Calculated properties

ωB97X-D3(BJ) predicts that the vapor-phase conversion of ZrCl4 to Zr(CH3N(CH3)NH)Cl3 by protonolysis with (CH3)2NNH2 (byproduct HCl) has a reacting Zr-Cl bond length in reactant 1 of 2.31 Å, a Mayer bond order in reactant 1 of the Zr–Cl bond involved in the reaction of 1.12, a Hirshfeld partial charge on the Zr atom of the first reactant of 0.63 e, a R_H–N (reacting bond in reactant 2) of 1.01 Å and a Mayer's bond order for the reacting hydrogen-nitrogen bond in the second-listed reactant of 0.99.